DFT results

| crystal | system | method | remark | result |
|---|---|---|---|---|
| TiCl2 adsorbed on Si-terminated C54-TiSi2(111) precovered with 13.2 Si per nm² | 1.36 nm² cell | RPBE//rev-vdW-DF2 | the same calculation in rev-vdW-DF2 missed its lab check on clean surfaces; the search may have missed a lower arrangement of the layer | formation energy relative to Ti(s), HCl(g) and H2(g) -3.22 eV |
| amorphous form of InGaZnO4 | O atom (bonded to 2 In and 2 Zn at 1.97 to 2.19 Å), no defects, quench #1 | HSE06 on r²SCAN geometries | such values missed their lab check; a learned potential made the glass | oxygen-17 quadrupolar coupling C_Q -3.06 MHz |